Calculated properties

formula & system & theory & remark & quadrupole coupling C_Q of ⁶⁷Zn [MHz] \\
\hline
amorphous InGaZnO4 & Zn atom (bonded to 5 O at 1.97 to 2.17 Å), pristine, quenched model 8 & LAK on r²SCAN geometries & such values missed their lab check; a learned potential made the glass & -15.1 \\
amorphous In-Ga-Zn oxide (In:Ga:Zn = 5:1:6) & Zn atom (bonded to 4 O at 1.93 to 2.01 Å) (the higher in coupling of 2 such), defect-free, quenched sample 1 & HSE06 on r²SCAN geometries & such values missed their lab check; a learned potential made the glass & 27.6 \\